Calculated properties

Experimentally, La2S3 (phase not stated) has a band gap of 2.77 eV. DFT-HSE06 gives alpha-lanthanum sesquisulfide a computed E_gap of 1.76 eV.
DFT-HSE06 gives K3LaTe2O9 in No. 194 a computed E_gap of 4.75 eV.
DFT-HSE06 predicts that strontium trisulfide in No. 41 has a computed E_gap of 2.02 eV.
r²SCAN+rVV10 predicts that Heusler ScNi2Sn has a computed E_gap of 0.00 eV.